Simulation summary

A surface Hf atom (bonded to H and 6 O; 1.1 Å below the adsorbate-free surface's top heavy atom) beside reacted trisilylamine (split into H8NSi3 (on Hf and O) and H (on Hf)) on clean m-HfO2(001) (coverage 0.95 per nm²) was studied in HSE06 ΔSCF on r2SCAN+rVV10 geometries (remark: its lab check passed, but had no case like this; the surface is metastable, as it has a lower form; its calibration, in a metal, may not carry over; other products may be lower; less sure for a transition metal in a compound), where its EB(Hf 4f7/2) (adsorbate-free surface E_vac = 0, calibrated to one experimental line) equals 22.09 eV.